First-principles data

According to r2SCAN, Ca2 In12 Pd7 (P-6) has a resistivity × MFP, worst axis of 37.7 ×10⁻¹⁶ Ω m².
According to r2SCAN+U, As2 Mn3 O8 (P21/c) has an average Bader volume of Mn of 11.1 Å^3, an average Bader volume of As of 7.6 Å^3 and an average Bader volume of O of 15.2 Å^3.